r²SCAN predicts that intermetallic Zn2InGa2(101) (I4/mmm) (terminated by a half-occupied layer of In, with Ga beneath) has a change in distance of the outermost In atoms from the slab midplane on relaxation of -0.25 Å.
r²SCAN gives a (01-12)-oriented surface of silver ruthenium fluoride AgRuF6 (R-3) (F-terminated, with 2 F beneath) a change in distance of the outermost F atoms from the slab midplane on relaxation of 0.05 Å.
r²SCAN predicts that the (130) surface of SrLaGa3 (Cmcm) (ending in Ga over Ga and La) has a change in distance of the outermost Ga atoms from the slab midplane on relaxation of -0.24 Å.
r²SCAN gives Ag1 Ba1 F1 S1(100) (P4/nmm) (Ag1 Ba1 F1 S1-terminated, with Ag1 Ba1 F1 S1 beneath) a change in distance of the outermost Ba atoms from the slab midplane on relaxation of -0.15 Å, a change in distance of the outermost F atoms from the slab midplane on relaxation of 0.13 Å, a change in distance of the outermost S atoms from the slab midplane on relaxation of 0.01 Å and a change in distance of the outermost Ag atoms from the slab midplane on relaxation of -0.36 Å.